Simulation summary

We ran r²SCAN on C15 LaMg₂ and found that its D(E_F) is 0.74 per eV per atom. We ran r²SCAN on Eu2 Mg1 O6 V1 (space group C2/m) and found that its D(E_F) is 0.94 per eV per atom. When Au2 Pd3 Sc1 (space group Cmmm) is calculated with r²SCAN, the D(E_F) is 0.31 per eV per atom. We ran r²SCAN on Ag3 Zr4 (space group I4/mmm) and found that its D(E_F) is 0.49 per eV per atom. We ran r²SCAN on Ni5 P1 (space group C2/m) and found that its D(E_F) is 0.91 per eV per atom. We ran r²SCAN on Am1 Ba2 O6 Os1 (space group Fm3̄m) and found that its D(E_F) is 0.081 per eV per atom. When La1 Zn2 (space group P6₃/mmc) is calculated with r²SCAN, the D(E_F) is 0.45 per eV per atom. We ran r2SCAN+rVV10 on Au1 Bi1 Ca2 (space group P4/mmm) and found that its D(E_F) is 0.37 per eV per atom. When Bi1 C1 In1 Y4 (space group Cmcm) is calculated with r²SCAN, the D(E_F) is 0.11 per eV per atom. We ran r²SCAN on Mg3 Ni6 Si5 (space group Pmmn) and found that its D(E_F) is 0.50 per eV per atom. We ran r²SCAN on Au2 Cu1 Mg4 (space group R3̄m) and found that its D(E_F) is 0.28 per eV per atom. We ran r²SCAN on Ag1 Ga8 Y2 (space group P4/mmm) and found that its D(E_F) is 0.34 per eV per atom. When Al2 La2 Se1 (space group R3̄m) is calculated with r2SCAN+rVV10, the D(E_F) is 0.45 per eV per atom. When CrMnAs (space group P4/nmm) is calculated with r²SCAN, the D(E_F) is 0.16 per eV per atom. We ran r²SCAN on C1 Ga1 Sc3 (space group Pm3̄m) and found that its D(E_F) is 0.065 per eV per atom. When dihafnium silicide (Hf₂Si) (space group I4/mcm) is calculated with r²SCAN, the D(E_F) is 0.38 per eV per atom.